Computed values

According to HSE06 hybrid DFT, Si at an interstitial site (Siᵢ) in GaAs (remark: the guest may have taken a host atom's site) has a distance from the Si atom to its nearest neighbour, As (charge 0) of 2.34 Å.
According to HSE06 hybrid DFT, Si replacing In (Si_In) in cubic ordered In₀.₇₅Al₀.₂₅As (P4̄3m) (chemically ordered alloy) has a distance from the Si atom to its nearest neighbour, As (charge +1) of 2.40 Å and a displacement of the Si atom from the lattice site (charge +1) of 0.01 Å.
At the HSE06 hybrid DFT level, interstitial Si in CuAu-ordered GaAlAs2 (P-4m2) (an ordered alloy) (remark: the guest may have taken a host atom's site) shows a distance from the Si atom to its nearest neighbour, As (charge +4) of 2.37 Å.